Calculated properties

Q: What does HSE06 ΔSCF on r2SCAN+rVV10 geometries give for a surface Y atom (bonded to 5 O, and to F and O of the adsorbate; 1.6 Å below the adsorbate-free surface's top heavy atom) beside the adsorbed product of the step OH* + CF3COOH → O2CCF3* + H2O on hydroxylated bixbyite Y2O3(111), with 3.1 bridging OH per nm² (coverage 0.52 per nm²) (remark: its lab check passed, but had no case like this; its calibration, in a metal, may not carry over; the product may have lower forms; less sure for a transition metal in a compound)?
A: The Y 3d5/2 binding energy (referenced to the vacuum level of the adsorbate-free surface, calibrated to one measured line) is 160.30 eV.